## Zn2SnO4 (P4122):W_Zn 6.25%, 1.5×10²¹ cm⁻³, neutral dopant in a periodic supercell, site coordinated by 6 O, undoped r2SCAN lattice parameters, site symmetry 2, without SOC
HSE06 on r2SCAN geometries results
remark: not checked against measurements
calculated mean energy of the majority-spin W d level in the gap (above the valence band edge): 2.95 eV
calculated bottom of the majority-spin W d level in the gap (above the valence band edge): 2.75 eV
calculated top of the majority-spin W d level in the gap (above the valence band edge): 3.09 eV
filling of the majority-spin W d level in the gap: 100 %
share on W of the majority-spin W d level in the gap: 78 %

## Pt_4 cluster on a 1T-PtSe2 monolayer, lowest-energy structure found, unreacted with the surface
rev-vdW-DF2 results
remark: the same calculation in r2SCAN+rVV10 missed its lab check; rests on an intact structure that is metastable against reacting with the surface; the program warned about an electronic state
binding energy per atom against free atoms (positive if bound): 4.02 eV

## Ge, N-N pair (N_Ge–N_Ge), minimum-energy configuration at every charge state
r2SCAN meta-GGA results
relaxation volume (charge 0): -37.7 Å³
slope of the formation energy with tensile biaxial strain in the (001) plane (charge 0): 220 meV/%
slope of the formation energy with tensile strain under uniaxial stress along [110] (charge 0, minimum over orientations): 11 meV/%
slope of the formation energy with tensile strain under uniaxial stress along [110] (charge 0, maximum over orientations): 205 meV/%

## amorphous In-Ga-Zn oxide (In:Ga:Zn = 1:1:4), O atom (bonded to 1 In, 1 Ga and 2 Zn at 1.90 to 2.17 Å), defect-free, quenched sample 6
r2SCAN meta-GGA results
remark: such values missed their lab check; a learned potential made the glass
quadrupole coupling C_Q of ¹⁷O: 3.64 MHz
field-gradient asymmetry η: 0.30

## CuAl2 (space group I4/mcm, tetragonal), one added atom of aluminum, in a Cu site, the original Cu pushed off it
RPBE + defect scattering theory results
remark: not checked against measurements; less reliable, as a host atom has left its site
residual resistivity in the dilute limit (averaged over directions): 4.36 μΩ cm per at.%

## m-HfO2, Ti-F pair (Ti_Hf–F_O), charge -1, spin 1, on the O site with 3 Hf at a mean 2.08 Å, about C1 symmetry, nucleus: O with 3 Hf at 2.09 to 2.21 Å and 1 Ti at 2.24 Å, 2.24 Å from the atom with the most spin
DD-PBE0 on HSE06 geometries results
isotropic ¹⁷O hyperfine coupling a: 1.13 MHz
axial ¹⁷O hyperfine coupling b (A∥ = a + 2b): -1.29 MHz
quadrupole coupling eQVzz/h of ¹⁷O: 0.31 MHz
net spin on the atom (in its Voronoi cell): 0.041 electrons

## HfZrO4 (space group Pc), La on Hf's site next to W on Hf's site, polar orthorhombic phase, Hf and Zr in alternate (001) planes, charge -2, spin 3/2, about C1 symmetry, nucleus: Zr with 7 O at 2.05 to 2.31 Å, 3.46 Å from the atom with the most spin
DD-PBE0 on HSE06 geometries results
remark: hardly checked against measurements for such a metal; the isotropic part is numerically unsure by about 3 MHz; the isotropic part lacks core polarization
isotropic ⁹¹Zr hyperfine coupling a: -6.06 MHz

## TiAl3 (space group I4/mmm, tetragonal), V_Al–He complex, lowest-energy Al site, He coordinated by 4 Ti and 8 Al
PBEsol on rescaled r2SCAN geometries results
remark: not checked against measurements
binding energy of interstitial He to the vacancy (positive if they attract, without zero-point energy): 2.35 eV
binding energy of interstitial He to the vacancy (positive if they attract, with zero-point energy from r2SCAN): 2.40 eV

## amorphous multicomponent oxide with In, Ga and Zn cations in a mole ratio of 1:4:1, O atom (bonded to 2 Ga and 1 Zn; 3.39 Å from the defect) at interstitial H (charge +1; as a hydroxyl; nearest metals Ga at 2.5 Å, Ga at 2.5 Å, Ga at 2.8 Å, Ga at 2.8 Å and In at 3.0 Å)
r2SCAN meta-GGA results
remark: not checked against measurements; a learned potential made the glass; without the cell's charged background, about 0.2 eV higher per unit of positive charge; with the core hole its sign may differ
initial-state O 1s binding-energy shift (relative to its element's mean in the defect-free film): -0.76 eV
initial-state O 1s binding-energy shift (relative to the same atom without the defect): 0.12 eV

## GaP, P antisite on the Ga site, charge +1, spin 1/2, about C3v symmetry, nucleus: Ga with 4 P at 2.35 to 2.43 Å, 4.57 Å from the atom with the most spin, mean of 6 alike
DD-PBE0 on HSE06 geometries results
remark: the isotropic part lacks core polarization
isotropic ⁶⁹Ga hyperfine coupling a: -4.48 MHz
axial ⁶⁹Ga hyperfine coupling b (A∥ = a + 2b): -0.47 MHz

## clean GaN(10-10), O atom (bonded to N and Ga of the surface) of adsorbed atomic O, at a coverage of 1.01/nm²
PBEsol ΔSCF on r2SCAN+rVV10 geometries results
remark: not checked against measurements
core-level O 1s binding-energy shift (relative to O bonded to 2 H in gaseous H2O): -4.24 eV

## Ga at the Σ13 (431)[-111] symmetric tilt grain boundary in bcc Mo, substituting on the most compressed Mo site, one solute atom per 1.01 nm²
r2SCAN meta-GGA results
remark: this method missed its lab check
segregation energy from a substitutional site in bulk Mo (negative if bound): -0.45 eV

## ZnO, S-Na pair (S_O–Na_Zn), charge 0, spin 1/2, about C3v symmetry, nucleus: Zn with 4 O at 1.96 to 1.98 Å, 4.58 Å from the atom with the most spin, mean of 6 alike
PBEsol on HSE06 geometries results
remark: this charge is never the stable one; not a gapped ground state in this method; the isotropic part lacks core polarization
isotropic ⁶⁷Zn hyperfine coupling a: -2.01 MHz
axial ⁶⁷Zn hyperfine coupling b (A∥ = a + 2b): 0.29 MHz

## the reaction CH3CHCHC* → CH2CHCHC* + H* on Ni/Si-terminated NiSi(010) (axes b < a < c)
harmonic transition-state theory on RPBE//rev-vdW-DF2 results
log10 of the forward rate constant in s⁻¹ (200 °C): 2.8
log10 of the forward rate constant in s⁻¹ (300 °C): 4.6
log10 of the forward rate constant in s⁻¹ (400 °C): 5.9
log10 of the backward rate constant in s⁻¹ (300 °C, per site at unit coverages): 5.4

## wurtzite-type ZnO with sodium substituted on 8.33% and gallium on 8.33% of the cation sites, 0 GPa, one Zn40Na4Ga4O48 quasirandom supercell, spatially uniform +P to −P switching through P6_3/mmc
r2SCAN+rVV10 results
mean travel of the anions relative to the cations: 1.236 Å
effective charge of an anion over its travel: -2.01 e

## amorphous gallium-zinc oxide (1:1 Ga:Zn), O atom (bonded to 1 Ga and 3 Zn at 1.87 to 2.21 Å), defect-free, melt-quenched sample 5
r2SCAN meta-GGA results
remark: such values missed their lab check; a learned potential made the glass
quadrupole coupling C_Q of ¹⁷O: -3.17 MHz
field-gradient asymmetry η: 0.53